Calculated properties

Re at the Σ5 (001) twist GB in fcc Rh, substitutional at the most compressed Rh site, one solute per 0.72 nm² by r2SCAN meta-GGA (remark: this method missed its lab check) → ΔE_seg (bulk Rh substitutional reference, negative = exothermic segregation) 0.04 eV